Calculated properties

Task: estimate the GGA-PBEsol result for YAl2CNO in R-3m (remark: doubtful: the gap is so narrow that the bands may be inverted).
Answer: electron effective mass 0.34 electron masses